Simulation summary

At the PBEsol+D3(BJ) level, a substitutional Sn impurity at the Sb site in K3SbSe4 in R3c (sublattice concentration 1/4) (remark: doubtful: the moment doesn't fit the electron count, so bands are partly filled on this k-mesh) shows a net spin moment of the cell of 0.750 μB and a largest spin moment on one atom of 0.216 μB.
At the PBEsol level, a substitutional N impurity at the O site (next to 1 Hf and 1 Ti) in HfGeTi2O8 in P3 (12.5% N-doped) shows a net spin moment of the cell of 1 μB and a largest spin moment on one atom of 0.542 μB.
At the revPBE+D3(BJ) level, As substituting for Te in Cd3Se2Te in P3m1 (1 in 4) (remark: doubtful: the moment doesn't fit the electron count, so bands are partly filled on this k-mesh) shows a net spin moment of the cell of 0.555 μB and a largest spin moment on one atom of 0.237 μB.
According to PBEsol, a neutral O vacancy (site 2 of 3) in ZrTi3O8 in Cmmm (24-atom supercell) (remark: doubtful) has a net spin moment of the cell of 0.227 μB and a largest spin moment on one atom of 0.106 μB.
At the PBEsol level, Ga substituting for Si in TiSiO4 in C2 (1 in 6) (remark: doubtful: the moment doesn't fit the electron count, so bands are partly filled on this k-mesh) shows a net spin moment of the cell of 0.779 μB and a largest spin moment on one atom of 0.121 μB.
At the PBE level, a substitutional Ge impurity at the P site in AlP in I-4m2 (biaxial ε∥ = -0.8% on (001), doping level 1/27) (remark: doubtful: the moment doesn't fit the electron count, so bands are partly filled on this k-mesh) shows a net spin moment of the cell of 0.500 μB and a largest spin moment on one atom of 0.052 μB.
At the RPBE level, a neutral Ti vacancy in Mg2TiSiO6 in R3 (40-atom supercell) shows a net spin moment of the cell of 4 μB and a largest spin moment on one atom of 0.650 μB.
According to PBEsol, a substitutional N impurity at the O site (site 1 of 2) in ScCu3In2O6 in C2/m (sublattice concentration 1/18) has a net spin moment of the cell of 1 μB and a largest spin moment on one atom of 0.146 μB.
At the r2SCAN level, a neutral H interstitial in SiO2 in P1 (24-atom cell) shows a net spin moment of the cell of 1 μB and a largest spin moment on one atom of 0.380 μB.
At the TPSS level, a neutral Ti vacancy in SrCaTi2O6 in I-42m (40-atom supercell) shows a net spin moment of the cell of 4 μB and a largest spin moment on one atom of 0.375 μB.
At the r2SCAN level, a neutral interstitial F atom in InGaAl2O6 in P1 (30-atom supercell) shows a net spin moment of the cell of 1 μB and a largest spin moment on one atom of 0.516 μB.
According to PBEsol, a neutral Al vacancy in Cu2GaAlO4 in P-3m1 (32-atom supercell) has a net spin moment of the cell of 3.001 μB and a largest spin moment on one atom of 0.235 μB.